Calculated properties

tetragonal Ge2LaRu2 [I4/mmm], biaxially strained by -2% in the (110) plane
functional: DFT-PBEsol
unit-cell edge length a: 4.256 angstrom
unit-cell parameter c: 9.851 angstrom
density ρ: 9.056 g/cm^3
⟨dNN⟩: 2.583 angstrom
shortest bond length from La to its first coordination sphere: 3.237 angstrom
longest La bond length in the first coordination shell: 3.613 angstrom
experiment: unstrained Ge2LaRu2 (CeAl2Ga2 type, I4/mmm): a = 4.288, c = 10.133 Å

Rh [Fm-3m]
functional: DFT-PBE
unit-cell edge length a: 3.832 angstrom
density ρ: 12.15 g/cm^3
⟨dNN⟩: 2.710 angstrom
experiment: a = 3.804 Å (fcc, 298 K), density = 12.41 g/cm³ (at STP)

monoclinic GeSi [Pm]
functional: DFT-PBEsol
unit-cell edge length a: 6.804 angstrom
cell parameter along the b axis: 3.930 angstrom
unit-cell parameter c: 6.805 angstrom
density ρ: 3.900 g/cm^3
⟨dNN⟩: 2.385 angstrom
lattice angle β of the conventional cell: 109.5 deg

La2AlNiO6 [P4/mmm], +0.5% biaxial strain in the (001) plane
functional: DFT-PBEsol
unit-cell edge length a: 3.815 angstrom
unit-cell parameter c: 7.494 angstrom
density ρ: 6.995 g/cm^3
⟨dNN⟩: 2.040 angstrom
shortest bond length from O to its first coordination sphere: 1.864 angstrom
longest O bond length in the first coordination shell: 1.908 angstrom

VMnAl2B2 [Amm2], +1% biaxial strain in the (001) plane
functional: DFT-PBEsol
unit-cell edge length a: 2.987 angstrom
cell parameter along the b axis: 3.055 angstrom
unit-cell parameter c: 13.68 angstrom
density ρ: 4.828 g/cm^3
⟨dNN⟩: 2.042 angstrom
shortest bond length from B to its first coordination sphere: 1.732 angstrom

monoclinic HfN2Ti [C2/m], biaxially strained by +1.5% in the (100) plane
functional: DFT-PBEsol
unit-cell edge length a: 10.11 angstrom
cell parameter along the b axis: 3.135 angstrom
unit-cell parameter c: 5.446 angstrom
density ρ: 9.941 g/cm^3
⟨dNN⟩: 2.148 angstrom
shortest bond length from Ti to its first coordination sphere: 2.127 angstrom

monoclinic CoNi6Pt7 [C2/m], uniaxial [001] strain of +0.5%
functional: DFT (LDA)
unit-cell edge length a: 8.023 angstrom
cell parameter along the b axis: 3.756 angstrom
unit-cell parameter c: 11.90 angstrom
density ρ: 16.75 g/cm^3
⟨dNN⟩: 2.574 angstrom
shortest bond length from Ni to its first coordination sphere: 2.568 angstrom

MnNiCl2I2 [Cm], +1.6% uniaxial strain along [001]
functional: rev-vdW-DF2
unit-cell edge length a: 12.53 angstrom
cell parameter along the b axis: 3.787 angstrom
unit-cell parameter c: 6.657 angstrom
density ρ: 4.682 g/cm^3
⟨dNN⟩: 2.572 angstrom
shortest bond length from Mn to its first coordination sphere: 2.516 angstrom

monoclinic C4NbTa2Ti [C2/m]
functional: DFT-r2SCAN
unit-cell edge length a: 10.41 angstrom
cell parameter along the b axis: 3.143 angstrom
unit-cell parameter c: 5.440 angstrom
density ρ: 10.44 g/cm^3
⟨dNN⟩: 2.202 angstrom
lattice angle β of the conventional cell: 100.1 deg

copper (Cu)
functional: DFT-PBEsol
unit-cell edge length a: 3.558 angstrom
density ρ: 9.373 g/cm^3
⟨dNN⟩: 2.516 angstrom
shortest bond length from Cu to its first coordination sphere: 2.516 angstrom
longest Cu bond length in the first coordination shell: 2.516 angstrom
experiment: a = 3.614 Å, density = 8900 kg/m³ (300 K)

tetragonal BaCaO6Ti2 [P4/mmm], uniaxial [110] strain of -1%
functional: DFT-r2SCAN
unit-cell edge length a: 3.916 angstrom
unit-cell parameter c: 7.867 angstrom
density ρ: 5.082 g/cm^3
⟨dNN⟩: 2.102 angstrom
shortest bond length from Ba to its first coordination sphere: 2.752 angstrom
longest Ba bond length in the first coordination shell: 2.853 angstrom

orthorhombic GaN6Sc4Y [Cmmm]
functional: DFT-r2SCAN
unit-cell edge length a: 4.562 angstrom
cell parameter along the b axis: 13.54 angstrom
unit-cell parameter c: 4.558 angstrom
density ρ: 4.985 g/cm^3
⟨dNN⟩: 2.225 angstrom
shortest bond length from Ga to its first coordination sphere: 2.219 angstrom

orthorhombic AuPdSn8 [C222], at 2 gigapascals
functional: DFT-PBE
unit-cell edge length a: 6.553 angstrom
cell parameter along the b axis: 11.66 angstrom
unit-cell parameter c: 6.486 angstrom
density ρ: 8.399 g/cm^3
⟨dNN⟩: 2.820 angstrom
shortest bond length from Au to its first coordination sphere: 2.882 angstrom

α-C2SiTi3, biaxially strained by -3% in the (0001) plane
functional: DFT-PBE
unit-cell edge length a: 2.980 angstrom
unit-cell parameter c: 18.04 angstrom
density ρ: 4.683 g/cm^3
⟨dNN⟩: 2.184 angstrom
shortest bond length from Ti to its first coordination sphere: 2.064 angstrom
longest Ti bond length in the first coordination shell: 2.155 angstrom
experiment: unstrained C2SiTi3 (P63/mmc): a = 3.067 Å, density = 4520 kg/m³

hexagonal tungsten phosphide (WP) [P-6m2]
functional: DFT-PBEsol
unit-cell edge length a: 3.214 angstrom
unit-cell parameter c: 3.192 angstrom
density ρ: 12.49 g/cm^3
⟨dNN⟩: 2.448 angstrom
experiment: WP (MnP-type, Pnma): density = 12.3 g/cm³

BaPbSr2Hf4O12 [I4/mmm], at 5 GPa
functional: DFT-PBE
unit-cell edge length a: 5.836 angstrom
unit-cell parameter c: 16.51 angstrom
density ρ: 8.418 g/cm^3
⟨dNN⟩: 2.225 angstrom
shortest bond length from Hf to its first coordination sphere: 2.046 angstrom
longest Hf bond length in the first coordination shell: 2.082 angstrom